Ba3Pd2Ag2 in Immm by GGA-PBEsol → formation energy -0.36 eV/atom
Zr4AlSiC2 in P-6m2 by SevenNet-l3i5 (machine-learned potential) → formation energy -0.75 eV/atom
CuFe3Ni3 in R3m by GGA-PBEsol (remark: doubtful) → formation energy 0.06 eV/atom
Hf3ZrO8 in P-42m by HSE (remark: doubtful: it includes the strain energy of another functional's geometry) → formation energy -3.58 eV/atom
FePt4Ni4 in I4/mmm by r²SCAN (remark: doubtful: it includes the strain energy of another functional's geometry) → formation energy -0.19 eV/atom
AgBi3O6 in P2/m by GGA-PBEsol → formation energy -0.96 eV/atom
Mn5C2 in C2/c by GGA-PBEsol → formation energy -0.20 eV/atom
TiTa5NiPt in Pmm2 by BEEF-vdW (remark: doubtful: it includes the strain energy of another functional's geometry) → formation energy -0.26 eV/atom
SnSi3C2Ge2 in Cm by GGA-PBEsol → formation energy 0.29 eV/atom
BiAs7S12 in Pm by rev-vdW-DF2 (remark: doubtful: it includes the strain energy of another functional's geometry) → formation energy -0.23 eV/atom
Ba3SrSi2O8 in Amm2 by GGA-PBEsol → formation energy -2.86 eV/atom
LiI (lithium iodide) in P6_3/mmc by vdW-DF2 → formation energy -1.50 eV/atom; vs measured: LiI (Fm-3m): formation enthalpy = -65.07 kcal/mol, or -1.411 eV/atom (298 K)